When BaSrMgSb2 (space group Cmc21) is calculated with r²SCAN+rVV10, the density is 4.62 g/cm³, the energy above competing phases is -24 meV/atom and the cohesive energy is 3.47 eV/atom.
When CuCdAlTe₃ (space group Cc, monoclinic) is calculated with r²SCAN, the density is 5.44 g/cm³, the energy above competing phases is 18 meV/atom and the cohesive energy is 3.02 eV/atom.
When BaSr₄O₅ (space group C2/m, monoclinic) is calculated with PBE0, of the electrons alone, at long wavelengths, the birefringence is 0.000 and the refractive index is 1.853.
When Y₂Ni₇ (space group R3̄m, rhombohedral) is calculated with r²SCAN, the energy of formation is -0.34 eV per atom.
We ran r²SCAN on the VAlB(010) surface (space group Cmcm, orthorhombic) and found that its work function is 3.18 eV.
When K₂Dy₄Cu₄S₉ (space group C2/m, monoclinic) is calculated with r²SCAN+rVV10, the bulk modulus is 65 GPa.
When β-hafnium molybdate (space group C2/c, monoclinic) is calculated with HSE06, the theoretical band gap is 4.44 eV.
We ran r²SCAN+rVV10 on SrBi₂O₆ (space group P3̄1m, trigonal) and found that its theoretical band gap is 1.77 eV. As measured, it has an optical gap of 1.93 eV (diffuse reflectance).
When Zr₄TcZn₃ (space group P4/mmm, tetragonal) is calculated with r²SCAN, from the Fermi surface, the mean plasma frequency is 2.93 eV.
When La3CuGeSe7 (space group P63) is calculated with perturbation theory (r²SCAN), the electronic permittivity, as AMSET was given it is 8.0.
When Ti₂AlN (space group P6₃/mmc, hexagonal) is calculated with r²SCAN+DMFT at 600 K with no U on the anions, the weight of the conductivity under 0.5 eV by DMFT, as a share of the bands' is 97 %, the daylight transmittance of a 10 nm film by DMFT is 23.5 %, the solar absorptance of a metal's flat surface by DMFT is 47 %, the absorption coefficient at 633 nm by DMFT is 50.8 per μm, the reflectance at 633 nm by DMFT is 48 % and the paramagnet's gap in DMFT's optics is 0.0 eV. Experimentally, it has a band gap of 0 eV (MAX phase, a metal, no gap).
When the (110) surface of Ca₂V₂O₇ (calcium pyrovanadate) (space group P1̄, triclinic) is calculated with r²SCAN, the surface energy is 0.57 J/m².
When ScZr3N4 (space group Pm-3m) is calculated with r²SCAN, the resistivity at 300 K of a square wire 8 nm wide in r2SCAN is 20.2 μΩ cm.
We ran r²SCAN on Tb₂MgS₄ (space group I4̄2d, tetragonal) and found that its volume is 20.6 Å³ per atom.
When InSb₃Se₆ (space group P2₁/m, monoclinic) is calculated with r²SCAN's bands fitted to HSE06's (with spin-orbit coupling), the band gap of the bands used, in HSE06 with spin-orbit coupling is 0.60 eV.
We ran ensemble Monte Carlo (on r²SCAN's valleys corrected by HSE06, with an input set by hand) on InGeO3 (space group P-31m) (bands: hse06, direction: fastest, kelvin: 300, field: 100, length: 50, height: 0.43) (remark: with an input chosen by hand) and found that its maximum drift velocity of electrons is 2.08 10⁷ cm/s, its field at which electrons reach 90% of their maximum velocity is 130 kV/cm, its field at the electrons' peak velocity is 180 kV/cm, its fall of the electrons' velocity between the field of its maximum and twice that field is 47 %, its drift velocity of electrons at 100 kV/cm is 1.69 10⁷ cm/s and its mean energy of electrons at 100 kV/cm is 0.069 eV.
When Sc₇Sn₃N₂ (space group I4/mmm, tetragonal) is calculated with r²SCAN, the volume is 19.3 Å³ per atom.
We ran r²SCAN+rVV10 on HP-bismuth oxide (space group P31c, trigonal) and found that its energy of formation is -1.32 eV per atom. Experiment gives Bi2O3 (monoclinic, P21/c) a formation enthalpy of -574 kJ/mol (298 K).
When EuCo9Si2 (space group I41/amd) is calculated with r²SCAN, the shear modulus is 59 GPa and the Young's modulus is 155 GPa.
We ran r²SCAN on Ag₂GeTe₂Se (space group Imm2, orthorhombic) and found that its volume is 29.3 Å³ per atom.
We ran r²SCAN+rVV10 on NbW3 (space group Fm-3m) and found that its plasma frequency along a is 7.08 eV, its plasma frequency along b is 7.08 eV, its plasma frequency along c is 7.08 eV and its highest plasma frequency of any direction is 7.08 eV.
When Sc₂Mo (space group I4/mmm, tetragonal) (wavelength: 633, thickness: 10) is calculated with PBEsol, the least plasma energy over polarisations is 4.00 eV, the ratio of the second-greatest to the greatest of the three principal plasma energies is 1, the reflectance at 633 nm is 52 %, the plasmonic quality −ε1/ε2 at 633 nm is 0.09, the lightness L* is 76 and the redness a* is 3.
We ran ensemble Monte Carlo (on r²SCAN's valleys corrected by HSE06) on Sr₃GaN₃ (space group P6₃/m, hexagonal) and found that its mean velocity of electrons over their first 50 nm at 300 kV/cm is 2.81 10⁷ cm/s and its drift velocity of electrons at 300 kV/cm is 1.36 10⁷ cm/s.
We ran r²SCAN+rVV10 on Ag₂Ga₂Te₃Se (space group C2, monoclinic) and found that its lattice thermal conductivity in its best direction at 300 K by the Boltzmann equation in r2SCAN is 1.10 W/(m K).
We ran r²SCAN with independent particles and HSE06's gap, where absorption reaches 1 per μm on Ba₃SiO₅ (tribarium silicate) (space group I4/mcm, tetragonal) (gap: HSE06, wavelength: 589, thickness: 500) (remark: 0.51 eV above the gap) and found that its photon energy at which absorption reaches 1 per μm is 5.55 eV.
We ran DD-RSH-CAM with spin-orbit coupling on LiZn₃GaS₅ (space group P1, triclinic) and found that its theoretical band gap is 4.48 eV.
We ran r²SCAN on BaBS3 (space group P1) and found that its lattice thermal conductivity along a at 300 K by the Boltzmann equation in r2SCAN is 0.56 W/(m K), its lattice thermal conductivity along b at 300 K by the Boltzmann equation in r2SCAN is 0.60 W/(m K), its lattice thermal conductivity along c at 300 K by the Boltzmann equation in r2SCAN is 0.55 W/(m K), its free path beyond which half of the heat is carried at 300 K by the Boltzmann equation in r2SCAN is 12.6 nm, its mean lattice thermal conductivity with one isotope of each element at 300 K by the Boltzmann equation in r2SCAN is 0.59 W/(m K) and its share of the heat-carrying phonons' scattering that is by four-phonon collisions at 300 K by the Boltzmann equation in r2SCAN is 20.0 %.
We ran r²SCAN+rVV10 on HgAu2SnTeS3 (space group Cm) and found that its volume is 26.0 Å³ per atom.
We ran HSE06 on Y₂O₂Te (yttrium oxytelluride) (space group C2/c, monoclinic) and found that its theoretical least direct gap is 2.76 eV, its density is 5.80 g/cm³ and its energy above competing phases is -105 meV/atom.
We ran r²SCAN on Mn₃FeAl₄ (space group P4/mmm, tetragonal) and found that its density is 5.01 g/cm³, its energy above competing phases is 14 meV/atom, its cohesive energy is 3.89 eV/atom and its states at Fermi level is 0.48 per eV per atom.
We ran r²SCAN+rVV10 on KTlGeSe3 (space group C2/m) and found that its electrons' distance to the next band at their edge is 1.09 eV, its holes' least distance to the next band, among the states near their edge is 0.08 eV, its hole mass in the lightest direction is 0.63 mₑ, its hole mass in the heaviest direction is 3.88 mₑ, its distance from the holes' edge to the other spin's is 0.00 eV and its holes' distance to the next band at their edge is 0.35 eV.
We ran r²SCAN+rVV10 on the Ag₂PbSeS₂(100) surface (space group Cmc2₁, orthorhombic) and found that its surface energy is 0.32 J/m².